With HSE06-D3(BJ)//r2SCAN+rVV10, we obtain for the etch step (*O)SiF3 + CHF3(g) → *OCHF2 + SiF4(g) (CHF3 breaking the last Si-O back bond; once the site has reacted with 1 HF) on geminal-silanol-terminated α-quartz SiO₂(0001) (9.7 OH nm⁻²) (1.44 nm² slab model) a computed gap between the highest occupied and lowest unoccupied levels of the thin slab before reaction, including surface states of 7.45 eV, a highest occupied orbital energy of the initial slab on the absolute vacuum scale of -9.12 eV, an energy of the lowest unoccupied state of the initial slab, referenced to vacuum of -1.67 eV, a computed band gap Eg of the thin slab after reaction (surface states included, any gas-phase product removed) of 7.45 eV, a vacuum-aligned highest occupied level of the product slab, free of gaseous products of -8.96 eV and an E_LUMO of the reacted slab (E_vac = 0, any gas product removed) of -1.51 eV.
Calculations on the etch step (*Si)2(*SiH)Si(OH) + H2O(g) + NH3(g) → (*Si)(*SiH)Si(OH)2 + *SiH + NH3(g) (H2O breaking the Si-Si back bond, with NH3 as the proton's relay) on Si(100)(2×1) with two H atoms per dimer (one on each Si) (1.18 nm² slab model) with HSE06-D3(BJ)//r2SCAN+rVV10 (remark: its k-points omit Γ, so the gap may be too wide) yield a computed gap between the highest occupied and lowest unoccupied levels of the thin slab before reaction, including surface states of 2.09 eV, a highest occupied orbital energy of the initial slab on the absolute vacuum scale of -5.39 eV, an energy of the lowest unoccupied state of the initial slab, referenced to vacuum of -3.30 eV, a computed band gap Eg of the thin slab after reaction (surface states included, any gas-phase product removed) of 2.20 eV, a vacuum-aligned highest occupied level of the product slab, free of gaseous products of -5.50 eV and an E_LUMO of the reacted slab (E_vac = 0, any gas product removed) of -3.31 eV.
With r2SCAN+rVV10, we obtain for the etch step (*N)2(*NH)SiF + PF5(g) → (*N)2SiF2···*NH(PF4) (PF5 adding across the Si-N back bond (to *NH)) on β-Si₃N₄(0001) with 6.0 × 10¹⁴ NH₂/cm² and 6.0 × 10¹⁴ NH/cm² (1.50 nm² slab model) a computed gap between the highest occupied and lowest unoccupied levels of the thin slab before reaction, including surface states of 3.86 eV.